Fe3Pt2 [P-3m1] | r2SCAN meta-GGA | total magnetic moment per atom: 2.1 μ_B/atom